| formula | symmetry | case | method | result |
|---|---|---|---|---|
| Sc2GaAlN4 | #82 | biaxially strained by +1.6% in the (001) plane | HSE06 | computed energy gap 3.98 eV |
| HgMg3Te4 | #38 | - | r²SCAN | volume 34.2 A^3/atom |